According to r2SCAN+rVV10, BaIn2Se2S2 (space group Cccm, orthorhombic) has an rms vibrational amplitude of barium along a single axis at T = 0 K of 0.042 Å, an rms vibrational amplitude of indium along a single axis at T = 0 K of 0.043 Å, an rms vibrational amplitude of selenium along a single axis at T = 0 K of 0.046 Å and an rms vibrational amplitude of sulfur along a single axis at T = 0 K of 0.055 Å.
At the r2SCAN level, Cu3NbTeSe3 (space group R3m, rhombohedral) shows an rms vibrational amplitude of copper along a single axis at T = 0 K of 0.050 Å, an rms vibrational amplitude of niobium along a single axis at T = 0 K of 0.035 Å, an rms vibrational amplitude of tellurium along a single axis at T = 0 K of 0.039 Å and an rms vibrational amplitude of selenium along a single axis at T = 0 K of 0.042 Å.